First-principles data

According to r2SCAN0, cubic Cs2KGaF6 (space group Fm-3m, No. 225) has a magnetic moment of 0.00 Bohr magnetons per atom.
At the r2SCAN level, orthorhombic CaBeH4 (space group Cmcm, No. 63) shows a magnetic moment of 0.00 Bohr magnetons per atom.
At the r2SCAN level, orthorhombic Sc5Ni3C6 (space group Pmm2, No. 25) shows a magnetic moment of 0.00 Bohr magnetons per atom.
According to r2SCAN+U, orthorhombic LiMn5O6 (space group C222, No. 21) has a magnetic moment of 0.33 Bohr magnetons per atom.
According to r2SCAN+rVV10, 1T-IrTe2 has a magnetic moment of 0.00 Bohr magnetons per atom.
According to r2SCAN, trigonal PbZnTeO6 (space group P312, No. 149) has a magnetic moment of 0.00 Bohr magnetons per atom.
At the PBE0 level, BaTa2O6 (space group P-31m) shows a magnetic moment of 0.00 Bohr magnetons per atom.
According to r2SCAN, tetragonal CaCoN (space group P4/nmm, No. 129) has a magnetic moment of 0.00 Bohr magnetons per atom.
At the r2SCAN+rVV10 level, CsLuSnS4 (space group C2/m) shows a magnetic moment of 0.00 Bohr magnetons per atom.
At the r2SCAN level, orthorhombic Ti2N2ICl (space group Pmm2, No. 25) shows a magnetic moment of 0.00 Bohr magnetons per atom.
According to r2SCAN, HoNi2Ge2 (space group I4/mmm) (remark: 4f moments left out) has a magnetic moment of 0.00 Bohr magnetons per atom.
At the PBE level, HfTaOs2 (space group Fm-3m) shows a magnetic moment of 0.00 Bohr magnetons per atom.
At the r2SCAN+rVV10 level, monoclinic Li4TiS4 (space group C2, No. 5) shows a magnetic moment of 0.00 Bohr magnetons per atom.
According to r2SCAN, orthorhombic MnCo2B (space group Pnma, No. 62) has a magnetic moment of 1.47 Bohr magnetons per atom.
At the r2SCAN level, LaSi2 (space group P6/mmm) shows a magnetic moment of 0.00 Bohr magnetons per atom.
According to r2SCAN+rVV10, rhombohedral Tl2Mg2Pt3Se6 (space group R-3m, No. 166) has a magnetic moment of 0.00 Bohr magnetons per atom.
At the r2SCAN level, RhPd4Zn5 (space group P4/mmm) shows a magnetic moment of 0.00 Bohr magnetons per atom.
At the r2SCAN+U level, triclinic Li2Er2Cr4O15 (space group P1, No. 1) (remark: 4f moments left out; the magnetic order is undecided) shows a magnetic moment of 0.09 Bohr magnetons per atom.
According to r2SCAN+rVV10, Cs2PdC2 (space group P-3m1) has a magnetic moment of 0.00 Bohr magnetons per atom.
According to r2SCAN, Y2BiAs (space group I41/amd) has a magnetic moment of 0.00 Bohr magnetons per atom.
At the PBE level, hexagonal Ge2Sb2Te5 (space group P-3m1, No. 164) shows a magnetic moment of 0.00 Bohr magnetons per atom.
According to r2SCAN, Mn2FeH6 (space group Fm-3m) has a magnetic moment of 0.00 Bohr magnetons per atom.
According to r2SCAN+rVV10, Gd2CF2 (space group P-3m1) has a magnetic moment of 0.00 Bohr magnetons per atom.
At the r2SCAN level, hexagonal SrAgGe (space group P-6m2, No. 187) shows a magnetic moment of 0.00 Bohr magnetons per atom.